First-principles data

alpha-gallium(III) nitride, Mn on the Ga site, charge -1, spin 5/2, about C3v symmetry, nucleus: Ga with 4 N at 1.90 to 1.96 Å, 3.19 Å from the atom with the most spin, mean of 6 alike by r²SCAN on HSE06 geometries → ⁶⁹Ga quadrupole coupling constant -12.4 MHz, Voronoi spin population of the atom 0.011 electrons
a shorted capacitor of tetragonal (P4mm) KNbO3 (001) between Ag(001) electrodes, 16 cation planes thick, ending in NbO2 below and KO above, fcc Ag strained to fit the film, abrupt single-domain model, polarized toward the top interface, reached by spontaneous reversal from the opposite polarity by spin-polarized r²SCAN+rVV10 on geometries relaxed without spin (remark: the same calculation in HSE06 missed its lab check; sensitive to the k-mesh; carriers spilled into the film in r2SCAN+rVV10, so barriers and fields reflect a pinned band edge, not the interface) → φ_Bn at the interface where P points from the electrode into the film -0.60 eV, n-type Schottky barrier with polarisation pointing towards the interface 0.62 eV, Φ_p (P pointing away from the interface) 2.59 eV, hole barrier height for polarization directed toward the interface 1.37 eV